First-principles data

N3NbTa2 in P63/mmc, neutral O interstitial (O_i), 48-atom cell, from the pure elements by HSE06 (remark: doubtful: it includes the strain energy of another functional's geometry) => formation energy 2.22 eV
BaCu4As2 in R-3m, neutral Ba vacancy, 28-atom cell by PBEsol => average outward movement of the atoms coordinating the defect site -0.010 angstrom, max. displacement of host atoms 0.063 angstrom
GaI6Tl2Y in R3, neutral Ga-on-Tl antisite (Ga_Tl) (site 1 of 2), 30-atom cell, from the pure elements by r2SCAN => formation energy 1.00 eV
Au3Y (001) in Pmmn, 10.2 Å film by HSE06 => work function 3.83 eV
BCr2Pt6, (111)-oriented slab, about 14 Å thick (on the ordered crystal's own axes) by PBEsol => work function 5.55 eV
O9Pb2SrTi3 in Pm by HSE06 => theoretical largest spacing between adjacent energy levels near the Fermi level 3.270 eV, theoretical ε(lowest unoccupied) − ε(highest occupied) 3.270 eV
laitakarite (Bi4Se3) in R-3m by r2SCAN => theoretical ε(lowest unoccupied) − ε(highest occupied) 0.000 eV
As2W in C2/m, Mn-for-W substitution (Mn_W), 1 in 12 by HSE06 => electronic density of states near the Fermi level (within about 0.4 eV) 0.264 states/eV per atom, spin polarization around the Fermi energy 2.45 %, total magnetic moment per cell 4.322 μ_B, maximum local spin moment 4.040 μ_B
CeCoC2 in Cc, (010) surface, 13.0 Å film by r2SCAN+rVV10 => electronic density of states near the Fermi level (within about 0.2 eV) 1.230 states/eV per atom
Sc4Ru3Fe in I4/mmm, (100) surface, 11.2 Å film by r2SCAN => electronic density of states near the Fermi level (within about 0.2 eV) 0.610 states/eV per atom, maximum local spin moment 3.151 μ_B
CdPbS4Sn2 in P4/mmm by PET-MAD-S 1.6 (machine-learned potential) => elastic Debye temperature θD 246.2 K
Ca3Ga4Mg2 in C2/m by vdW-DF-cx => electronic density of states near the Fermi level (within about 0.4 eV) 0.471 states/eV per atom
Ag5Al7 in Pm, Au substituting for Ag (site 1 of 4), 1 in 10 by r2SCAN => length of lattice vector a 6.282 angstrom, cell parameter along the b axis 3.864 angstrom, c lattice constant 8.734 angstrom, mean dopant–neighbour distance over the 12 closest atoms 2.878 angstrom, lattice volume change on a per-atom basis 0.054 %
Na3Ag3Mn3Te5S in Cm, close pair by HLE17 (remark: not the ground state) => total magnetic moment per cell 30 μ_B, maximum local spin moment 4.506 μ_B
AlPd2Sr in P63/mmc, neutral Al-site vacancy (V_Al), 32-atom cell by OFR2 => electronic density of states near the Fermi level (within about 0.4 eV) 0.440 states/eV per atom
FLiNa2Te in P4/mmm by HSE06 (remark: doubtful: the cell and its end members may not have kept one structure) => enthalpy of mixing ΔH_mix from the Pm-3m end members Na3TeF and Li3TeF 40.73 meV/atom
CoPt3 in Pmmm, (110) surface, 4.4 Å film by vdW-DF (remark: doubtful: it includes the strain energy of another functional's geometry) => surface energy 1.57 J m⁻²
NbCu2 in P6/mmm by optB86b-vdW (remark: doubtful: it includes the strain energy of another functional's geometry) => ΔHf -0.01 eV atom⁻¹
AlNbO4 in C2/c, neutral H interstitial (H_i), 24-atom cell by PBEsol (remark: doubtful: the result may have an error that comes from the set-up or the analysis) => maximum local spin moment 0.198 μ_B
Co8MoNbW2 in P-4m2 by PBEsol => electronic density of states near the Fermi level (within about 0.4 eV) 1.555 states/eV per atom, spin polarization around the Fermi energy -8.91 %, maximum local spin moment 0.334 μ_B
Ba5Au2Ga in I4/mcm by r2SCAN => electronic density of states near the Fermi level (within about 0.4 eV) 1.002 states/eV per atom
AgLa2Sn2, (100)-oriented slab, about 8 Å thick (on the ordered crystal's own axes) by LDA => work function 3.11 eV
Al4Cu5Ni (010) in Cm, 4.1 Å film by HSE06 => work function 4.56 eV
AlScZr2 in P4/mmm, Mn-for-Zr substitution (Mn_Zr), 1 in 16 by HSE06 (remark: doubtful: it includes the strain energy of another functional's geometry) => energy of substitution 0.12 eV
Ag2Ca3Zn in C2/m, Cd-for-Ag substitution (Cd_Ag), 1 in 8 by rev-vdW-DF2 => electronic density of states near the Fermi level (within about 0.4 eV) 0.699 states/eV per atom
MgTiO3 in P-1, (001) surface, 10.1 Å film by HSE06 => E_vac − E_VBM 8.08 eV
C5Si4Ta in P3m1, Bi-for-Ta substitution (Bi_Ta), 1 in 4 by PBEsol => energy of substitution 3.99 eV
SbVO4 in P21/c by r2SCAN (remark: not the ground state) => net magnetization 0.33 μ_B/atom
CoFeSb2Ti2 (110) in I-42d, 6.2 Å film by PBEsol+DMFT => largest long-lived d-shell local moment in the paramagnetic state 1.412 μ_B, instantaneous d-shell moment (maximum over sites) 2.090 μ_B, m*/m_band 2.079
cubic CaF2, Bi-for-Ca substitution (Bi_Ca), 1 in 16 by PBEsol => total magnetic moment per cell 1 μ_B, maximum local spin moment 0.301 μ_B
CaPS3, 2D sheet by PBEsol+D3 => electron affinity χ 4.12 eV
La2Pd3Zn6 in P-62m by HSE06 (remark: doubtful: it includes the strain energy of another functional's geometry) => ΔHf -0.58 eV atom⁻¹